## ordered ScSe0.5Te0.5 in No. 194
DFT-PBEsol results
elastic tensor component C33: 127.7 GPa
elastic tensor component C44: 70.34 GPa
Voigt-Reuss-Hill Poisson ratio ν_VRH: 0.262
longitudinal wave velocity of the polycrystalline aggregate: 4.984 km s⁻¹
polycrystalline transverse sound velocity: 2.832 km s⁻¹
Debye temperature from elastic constants: 333.8 K

## Mo1 Nb1 P3 V1 in No. 146
DFT-PBEsol results
elastic tensor component C33: 430.5 GPa
elastic tensor component C44: 194.0 GPa
Voigt-Reuss-Hill Poisson ratio ν_VRH: 0.240
longitudinal wave velocity of the polycrystalline aggregate: 7.652 km s⁻¹
polycrystalline transverse sound velocity: 4.477 km s⁻¹
Debye temperature from elastic constants: 609.6 K

## Hf4PdHg in P4/mmm
BLYP results
elastic tensor component C33: 120.4 GPa
elastic tensor component C44: 56.64 GPa
Voigt-Reuss-Hill Poisson ratio ν_VRH: 0.339
longitudinal wave velocity of the polycrystalline aggregate: 3.501 km s⁻¹
polycrystalline transverse sound velocity: 1.727 km s⁻¹
Debye temperature from elastic constants: 207.1 K

## Ba2 Si1 Zn3 in No. 187
DFT-PBEsol results
elastic tensor component C33: 54.32 GPa
elastic tensor component C44: 9.72 GPa
orientationally averaged unscreened plasma frequency: 3.614 eV
basal-plane Drude plasma energy ħω_p: 4.166 eV
c-axis unscreened plasma energy: 2.115 eV
bulk resistivity × MFP, directional mean: 20.30 10⁻¹⁶ Ω m²

## CdBeZn2S4 in P3m1
LC-ωPBE results
elastic tensor component C33: 184.4 GPa
elastic tensor component C44: 28.75 GPa
Voigt-Reuss-Hill Poisson ratio ν_VRH: 0.320
longitudinal wave velocity of the polycrystalline aggregate: 5.601 km s⁻¹
polycrystalline transverse sound velocity: 2.881 km s⁻¹
Debye temperature from elastic constants: 359.4 K

## S1 Sc4 in No. 166
DFT-PBEsol results
elastic tensor component C33: 131.6 GPa
elastic tensor component C44: 23.93 GPa
Voigt-Reuss-Hill Poisson ratio ν_VRH: 0.295
longitudinal wave velocity of the polycrystalline aggregate: 5.725 km s⁻¹
polycrystalline transverse sound velocity: 3.086 km s⁻¹
Debye temperature from elastic constants: 366.9 K

## Al4 As2 In1 P3 in No. 119
DFT-HSE06 results
elastic tensor component C33: 118.9 GPa
elastic tensor component C44: 55.70 GPa
Voigt-Reuss-Hill Poisson ratio ν_VRH: 0.269
empirically predicted hardness H_V: 6.648 GPa
longitudinal wave velocity of the polycrystalline aggregate: 6.352 km s⁻¹
polycrystalline transverse sound velocity: 3.572 km s⁻¹

## Be1 Mg2 P2 in No. 156
DFT-PBEsol results
remark: doubtful: two programs disagree under PBEsol
elastic tensor component C33: 63.88 GPa